Calculated properties

P replacing Ge at site 4 of an amorphous Ti₀.₆₂(Si,Ge)0.38 film in contact with Si₀.₅Ge₀.₅ (sample 1, coordination: 4 Ti, 1 Ge, 2 Si) / PET-MAD (a learned potential, unrelaxed) / segregation energy from the bulk -0.58 eV